DFT results

Au2BaGaGe (P4/nmm, no. 129)
functional: r²SCAN
ρλ figure of merit along the worst transport axis: 53.9 ×10⁻¹⁶ Ω m²

Pd12AlBi3 (P4/mmm)
functional: r²SCAN
ρλ figure of merit along the worst transport axis: 33.5 ×10⁻¹⁶ Ω m²

AlAu5Zn2 (Pbam, no. 55)
functional: r²SCAN
ρλ figure of merit along the worst transport axis: 11.3 ×10⁻¹⁶ Ω m²

C2PS3Y6 (C2/m, no. 12)
functional: r²SCAN
ρλ figure of merit along the worst transport axis: 38.2 ×10⁻¹⁶ Ω m²

AsS4Sc6 (Cmcm, no. 63)
functional: r²SCAN
ρλ figure of merit along the worst transport axis: 26.4 ×10⁻¹⁶ Ω m²

CaGa2PdRh (I-4m2, no. 119)
functional: r²SCAN
ρλ figure of merit along the worst transport axis: 16.7 ×10⁻¹⁶ Ω m²

La3O7Ti2 (Fmmm, no. 69)
functional: r2SCAN+U
ρλ figure of merit along the worst transport axis: 396 ×10⁻¹⁶ Ω m²

Ba2Sn2Sb2As (C2/m)
functional: r2SCAN+rVV10
ρλ figure of merit along the worst transport axis: 118 ×10⁻¹⁶ Ω m²

Al4Co2NiPt (R-3m, no. 166)
functional: r²SCAN
ρλ figure of merit along the worst transport axis: 14.2 ×10⁻¹⁶ Ω m²
spin polarization of the current: 60 %

Cu12Ni5Sr2 (R-3m, no. 166)
functional: r²SCAN
ρλ figure of merit along the worst transport axis: 18.5 ×10⁻¹⁶ Ω m²
spin polarization of the current: 29 %

C3O2Y8 (C2/m, no. 12)
functional: r²SCAN
ρλ figure of merit along the worst transport axis: 39.8 ×10⁻¹⁶ Ω m²

AsMnRh2 (Immm, no. 71)
functional: r²SCAN
ρλ figure of merit along the worst transport axis: 20.7 ×10⁻¹⁶ Ω m²
spin polarization of the current: 30 %

AuBaGaZn2 (I4mm, no. 107)
functional: r²SCAN
ρλ figure of merit along the worst transport axis: 23.9 ×10⁻¹⁶ Ω m²

Ca4Sn2N (I41/amd)
functional: r²SCAN
ρλ figure of merit along the worst transport axis: 45.1 ×10⁻¹⁶ Ω m²

CoNiCu (P3m1)
functional: r²SCAN
ρλ figure of merit along the worst transport axis: 30.3 ×10⁻¹⁶ Ω m²

CaLaSeS (R3m)
functional: r2SCAN+rVV10
ρλ figure of merit along the worst transport axis: 25.9 ×10⁻¹⁶ Ω m²

HfIr4Zn2Ga (P4/mmm)
functional: r²SCAN
ρλ figure of merit along the worst transport axis: 19.7 ×10⁻¹⁶ Ω m²

MnPdSb6 (C2/m, no. 12)
functional: r2SCAN+rVV10
ρλ figure of merit along the worst transport axis: 27.7 ×10⁻¹⁶ Ω m²

Au2InMg3 (P4/mmm, no. 123)
functional: r²SCAN
ρλ figure of merit along the worst transport axis: 10.2 ×10⁻¹⁶ Ω m²

BaGa2MgPt (Imm2, no. 44)
functional: r²SCAN
ρλ figure of merit along the worst transport axis: 21.1 ×10⁻¹⁶ Ω m²

LiSb2Se6Tl3 (C2/m, no. 12)
functional: r2SCAN+rVV10
ρλ figure of merit along the worst transport axis: 42.4 ×10⁻¹⁶ Ω m²

La3Mg4Sn4 (Immm)
functional: r²SCAN
ρλ figure of merit along the worst transport axis: 79.8 ×10⁻¹⁶ Ω m²
spin polarization of the current: 38 %

In5Ru2Zr4 (P2/m, no. 10)
functional: r²SCAN
ρλ figure of merit along the worst transport axis: 28.6 ×10⁻¹⁶ Ω m²

Au4GeSn3Sr2 (P-4m2, no. 115)
functional: r²SCAN
ρλ figure of merit along the worst transport axis: 30.7 ×10⁻¹⁶ Ω m²